- trigonal silver dicyanamide (space group P3_121, No. 152): r²SCAN+rVV10 and r²SCAN main Raman peak position 2335 1/cm, percentage share of the strongest Raman line in the spectrum's area 28, absolute Raman scattering efficiency of the strongest line 920 ×10⁻⁹ per cm per sr, spectrally integrated Raman efficiency (all bands) 3300 ×10⁻⁹ per cm per sr, orientationally averaged clamped-ion permittivity 3.84
- orthorhombic cesium permanganate (space group Pnma, No. 62), hole-type charge carriers: HSE06 + SOC (remark: The holes are so heavy that they may hop rather than move in bands, which the calculation assumes) Seebeck coefficient (1e+18 cm⁻³ doping, 600 K) 875 μV/K, Seebeck coefficient (1e+19 cm⁻³ doping, 600 K) 676 μV/K, Seebeck coefficient (1e+20 cm⁻³ doping, 600 K) 478 μV/K, Seebeck coefficient (1e+21 cm⁻³ doping, 600 K) 280 μV/K
- monoclinic sodium trititanate (space group P2_1/m, No. 11), 300 K: DFT (r2SCAN) lattice contribution to the thermal conductivity along a within one grain of size 100 nm 1.2 W/m·K, intragranular κ_lat along the b axis (grain size 100 nm) 2.6 W/m·K, lattice contribution to the thermal conductivity along c within one grain of size 100 nm 1.8 W/m·K
- hexagonal InMo3Te3 (space group P6_3/m, No. 176): r²SCAN+rVV10 volume per atom 25.3 A^3/atom
- hexagonal ordered Sr0.5Ca0.5P (space group P-62m, No. 189), 600 K: r²SCAN+rVV10 lattice contribution to the thermal conductivity along a within one grain of size 100 nm 2.0 W/m·K, intragranular κ_lat along the b axis (grain size 100 nm) 2.0 W/m·K, lattice contribution to the thermal conductivity along c within one grain of size 100 nm 2.1 W/m·K
- NaLi2AsO4 (space group Pmn21), at 600 K: DFT (r2SCAN) median phonon mean free path for heat conduction 11 nm, median velocity of the phonons responsible for heat conduction 3.3 km/s, median lifetime of heat-carrying phonons 3.6 ps
- Rh2VSn (space group I4/mmm): DFT (r2SCAN) 1D u_rms(Rh) at 0 K 0.036 Å, 1D u_rms(V) at 0 K 0.042 Å, 1D u_rms(Sn) at 0 K 0.033 Å
- BaRh(PO4)2 (space group C2/m): DFT (r2SCAN) percent a-axis strain at 1% volumetric strain 0.52, Δb/b (%) per 1% ΔV/V 0.05, relative change in cell parameter c (%) for a relative volume change of 1% 0.39